The Zn_Si–Fe_i complex in diamond cubic Si (space group Fd-3m) (μ_tot(q = 0) = 4 μB, μ_tot(q = -1) = 3 μB) was studied in DFT-r2SCAN (remark: such energies were too low in their lab check), where its vertical emission energy if radiative (electron capture at charge 0) equals 0.21 eV, its vertical photoionization energy (electron release from charge -1) equals 0.35 eV, its vertical emission energy if radiative (hole capture at charge -1) equals 0.43 eV and its vertical photoionization energy (hole release from charge 0) equals 0.56 eV.

The point defect Rh_i in β-Si3N4 (μ_tot(q = +2) = 1 μB, μ_tot(q = +1) = 2 μB) was studied in DFT-HSE06 (remark: such energies were too low in their lab check), where its vertical emission energy if radiative (electron capture at charge +2) equals 4.20 eV and its vertical photoionization energy (hole release from charge +2) equals 1.56 eV.

Interstitial H in monoclinic HfO2 (space group P21/c) (net spin 1 μB at charge 0 and 0 μB at charge -1) was studied in DFT-HSE06 (remark: one charge is never the lowest (negative U); the host also self-traps holes; such energies were too low in their lab check), where its vertical emission energy if radiative (hole capture at charge -1) equals 1.04 eV and its vertical photoionization energy (hole release from charge 0) equals 4.70 eV.

Within HISS, the point defect Os_Zr in baddeleyite (ZrO2) (spin magnetic moments of 1 and 0 μB in charge states -3 and -4, respectively, metastable in charge state -4) (remark: one charge is never the lowest (negative U); it has rearranged away from the named sites; the host also self-traps holes; such values missed their lab check) is found to have a vertical emission energy if radiative (hole capture at charge -4) of 5.17 eV.

Tc on Si's site in 4H-SiC (space group P63mc) (on the quasi-cubic site of Si, net spin 2 μB at charge +1 and 1 μB at charge 0) was studied in HISS (remark: such values missed their lab check), where its vertical emission energy if radiative (electron capture at charge +1) equals 1.58 eV, its vertical photoionization energy (electron release from charge 0) equals 2.13 eV, its vertical emission energy if radiative (hole capture at charge 0) equals 1.55 eV and its vertical photoionization energy (hole release from charge +1) equals 2.10 eV.

The point defect V_Si in α-quartz SiO2 (spin magnetic moments of 1 and 0 μB in charge states -1 and -2, respectively, metastable in charge state -2) was studied in DFT-r2SCAN (remark: one charge is never the lowest (negative U); such energies were too low in their lab check), where its vertical emission energy if radiative (electron capture at charge -1) equals 1.93 eV, its vertical photoionization energy (electron release from charge -2) equals 4.22 eV, its vertical emission energy if radiative (hole capture at charge -2) equals 2.39 eV and its vertical photoionization energy (hole release from charge -1) equals 4.68 eV.

The point defect Mg_Ga in monoclinic Ga2O3 (at the Ga site with 6 O neighbors (average distance 2.00 Å), spin moment 1 μB in the 0 charge state and 0 μB in the -1 charge state) was studied in DFT-HSE06 (remark: this level is far from its measurements; such energies were too low in their lab check), where its vertical emission energy if radiative (electron capture at charge 0) equals 2.07 eV.

The point defect Zn_In in InGaZnO4 (space group P2/m) (with an ordered cation distribution, In sublattice site surrounded by 6 O at 2.19 Å on average, net spin moment 1 μB when the charge is 0 and 0 μB when it is -1, in a metastable geometry when it is -1) was studied in DD-r2SCAN (remark: such values missed their lab check), where its vertical emission energy if radiative (electron capture at charge 0) equals 1.73 eV, its vertical photoionization energy (electron release from charge -1) equals 3.74 eV, its vertical emission energy if radiative (hole capture at charge -1) equals 0.35 eV and its vertical photoionization energy (hole release from charge 0) equals 2.36 eV.

Within DD-r2SCAN, a vacancy of Ga in wurtzite GaN (space group P63mc) (net spin 0 μB at charge +1 and 1 μB at charge 0, in a metastable form at charge 0) (remark: the spin is unsure; may be a broken-symmetry spin state; such values missed their lab check) is found to have a vertical emission energy if radiative (electron capture at charge +1) of 2.04 eV, a vertical photoionization energy (electron release from charge 0) of 3.25 eV, a vertical emission energy if radiative (hole capture at charge 0) of 0.44 eV and a vertical photoionization energy (hole release from charge +1) of 1.65 eV.